Computed values

crystal & symmetry & method & compression modulus [GPa] \\
\hline
Al$_{2}$In$_{3}$P$_{5}$ & R3m, rhombohedral & MACE-MPA-0 (machine-learned potential) & 80 \\